DFT results

Nb2Mo2O9N [P1], middle pair by r2SCAN → shortest N–N distance 3.764 Å
U2SiGeO7N [No. 5], dopant pair: middle by PBEsol → shortest N–N distance 3.267 Å
Sc8Se7N [No. 139], two widely spaced dopants by r2SCAN → shortest N–N distance 5.396 Å